compound	space group	system	functional	maximum atomic displacement in the host lattice [angstrom]
AgBiW2O8	C2/m	neutral Ag interstitial, 24-atom cell	r²SCAN	0.693
melilite-type MnO₇Si₂Sr₂	-	neutral Cu interstitial, simulation box of 48 atoms	HSE	0.680
BiTeU	P4/nmm	neutral H interstitial, simulation box of 24 atoms	GGA-PBEsol	0.183
In₂NSc₆	Fm3̄m	neutral H interstitial, simulation box of 36 atoms	r²SCAN	0.009
Ni₂Si₂Ti	I4/mmm	neutral C interstitial, simulation box of 25 atoms	r²SCAN	0.209
K₃Nb₂O₉Zr	P3̄m1	neutral N interstitial, simulation box of 30 atoms	r²SCAN	0.404
F₆HgNaRb	P312	neutral Rb self-interstitial, simulation box of 27 atoms	r²SCAN	0.328
HfW2TiO8	Cmm2	neutral H interstitial, 24-atom cell	r²SCAN	0.380